DFT results

According to r²SCAN+rVV10, MnPd2O6 (P-31m) (at 600 K) has a phonon frequency below which 50% of the heat is carried for a grain size of 100 nm of 139 cm^-1 and a phonon frequency below which 90% of the heat is carried for a grain size of 100 nm of 277 cm^-1.
According to r²SCAN+rVV10, CsNaTe (P4/nmm) (at 300 K) has a phonon frequency below which 50% of the heat is carried for a grain size of 100 nm of 36 cm^-1 and a phonon frequency below which 90% of the heat is carried for a grain size of 100 nm of 87 cm^-1.
At the DFT (r2SCAN) level, monoclinic Pt3Si (at 300 K) shows a phonon frequency below which 50% of the heat is carried for a grain size of 100 nm of 60 cm^-1 and a phonon frequency below which 90% of the heat is carried for a grain size of 100 nm of 132 cm^-1.
At the r²SCAN+rVV10 level, K6MnS4 (P63mc) (at 300 K) shows a phonon frequency below which 50% of the heat is carried for a grain size of 100 nm of 40 cm^-1 and a phonon frequency below which 90% of the heat is carried for a grain size of 100 nm of 120 cm^-1.